First-principles data

r2SCAN run on MnInAl (Pmmm, no. 47) finished: formation energy = -0.03 eV/atom
PET-OMAD-S (machine-learned potential) run on BaAl2C2 (P-3m1) finished: formation energy = 0.01 eV/atom
HSE06 run on HfWS2Te2 (P3m1, no. 156) (remark: doubtful: it includes the strain energy of another functional's geometry) finished: formation energy = -0.72 eV/atom
PET-OMat-S (machine-learned potential) run on TiPd5Zn (P4/mmm, no. 123) finished: formation energy = -0.48 eV/atom
SevenNet-l3i5 (machine-learned potential) run on ordered Mg0.2Zn0.8O (I-4, no. 82) finished: formation energy = -1.67 eV/atom
MS2 run on RbAlSi (P-6m2, no. 187) finished: formation energy = -0.05 eV/atom
r2SCAN run on Hg4ZnSeTe4 (R3m) finished: formation energy = -0.26 eV/atom
HSE06 run on Ga2Al3P3N2 (R3m, no. 160) finished: formation energy = -0.50 eV/atom
PET-OMAD-S (machine-learned potential) run on Cu4In (I4/m, no. 87) finished: formation energy = 0.02 eV/atom
HSE06 run on Pt7Au (Fm-3m, no. 225) finished: formation energy = 0.01 eV/atom
RPA@r²SCAN run on Ta3CN2 (P-62m) finished: formation energy = -0.96 eV/atom
PET-OMat-S (machine-learned potential) run on AgCoB (P4/nmm, no. 129) finished: formation energy = 0.05 eV/atom
PBEsol run on BeCdGe2Bi4 (I-4, no. 82) finished: formation energy = 0.25 eV/atom
WC run on Zn4TaPN6 (Cm) (remark: doubtful: it includes the strain energy of another functional's geometry) finished: formation energy = -0.50 eV/atom
r²SCAN+rVV10 run on SrCaS2O8 (P-3m1, no. 164) finished: formation energy = -2.42 eV/atom
PBEsol run on Ba2ScRuO6 (Fm-3m, no. 225) (remark: not the ground state) finished: formation energy = -2.57 eV/atom
HSE06 run on MgZnSi2Sb4 (I-4, no. 82) (remark: doubtful: it includes the strain energy of another functional's geometry) finished: formation energy = -0.07 eV/atom
r2SCAN run on FeGaSn (F-43m, no. 216) (remark: not the ground state; doubtful) finished: formation energy = 0.35 eV/atom
OFR2 run on Mo2PtS6 (C2/m, no. 12) (remark: doubtful: it includes the strain energy of another functional's geometry) finished: formation energy = -0.67 eV/atom
PBEsol run on Sc2SnN (R-3m, no. 166) finished: formation energy = -1.40 eV/atom
HSE06 run on TaTiSi4 (Cm, no. 8) (remark: doubtful: it includes the strain energy of another functional's geometry) finished: formation energy = -0.09 eV/atom
PBEsol run on ordered Mg0.4Cd0.6Se (Cm, no. 8) finished: formation energy = -0.82 eV/atom
r²SCAN-L run on HfTaCSb (P-6m2, no. 187) finished: formation energy = -0.58 eV/atom
PET-MAD-S 1.6 (machine-learned potential) run on Ag3HF2 (P-3m1, no. 164) finished: formation energy = -0.74 eV/atom